HSE06 run on cubic TiTaNbIr (F-43m), neutral Nb_Ta, relative to the pure elements, supercell of 32 atoms (remark: doubtful: it includes the strain energy of another functional's geometry) finished: defect formation energy = 0.13 eV
MACE-MPA-0 (machine-learned potential) run on CaTaNO2 (I4/mcm), (100) surface, 10.9 Å film finished: surface energy σ = 0.98 J m-2
HSE06 run on triclinic MgPb2SnSe4 (P-1), neutral V_Se (next to 2 Mg, 3 Pb and 1 Sn), relative to the pure elements, supercell of 32 atoms finished: defect formation energy = 2.43 eV
rVV10 run on monoclinic TaSnS4 (C2/m) finished: average layer spacing d_avg = 5.697 Å